First-principles data

HSE06@PBE gives orthorhombic lithium hydrosulfide (LiHS) in Ama2 a computed widest gap near the Fermi level of 4.494 eV and a computed gap between filled and empty levels of 4.494 eV.
HSEsol predicts that a neutral V_N center (site 7 of 8) in monoclinic Sn2Ge3SiN8 in Pm (supercell of 28 atoms) (remark: doubtful: the moment doesn't fit the electron count, so bands are partly filled on this k-mesh) has a computed widest gap near the Fermi level of 1.400 eV, a computed gap between filled and empty levels of 0.000 eV, a net spin moment of the cell of 0.738 μB and a largest spin moment on one atom of 0.137 μB.
PBE0@PBE predicts that Ga3PAsSb in Imm2 has a computed widest gap near the Fermi level of 1.622 eV and a computed gap between filled and empty levels of 1.622 eV.
HSEsol predicts that a neutral Sr_Ca center in tetragonal SrCaTi2O6 in I-42m (supercell of 40 atoms) has a computed widest gap near the Fermi level of 3.670 eV and a computed gap between filled and empty levels of 3.670 eV.